transition state in the aqueous oxidation of the Si-As bond of SiH2(OH)-AsH2 (a cluster model of arsenic-doped silicon) by ClO⁻, 3 further explicit waters, etchant at 1 mol/L, one-step oxidation; at this point: Si-O forms, As-O forms, Si-As breaks and O-Cl breaks by ωB97M-V/SMD//B3LYP-D4 → WBI(Si–As_leaving) 0.94, q_IAO(central Si) 0.97 e, q_IAO(leaving As) -0.12 e, Wiberg bond index of the forming Si–O bond 0.18
the intermediate in the aqueous cleavage of the Si-As bond of SiH2(OH)-AsH2 (a cluster model of arsenic-doped silicon) by water (helped by H3PO4), 3 further explicit waters, etchant at 1 mol/L, direct path with no adduct; at this point: with the bond whole by ωB97M-V/SMD//B3LYP-D4 → WBI(Si–As_leaving) 0.80, q_IAO(central Si) 1.06 e, q_IAO(leaving As) 0.47 e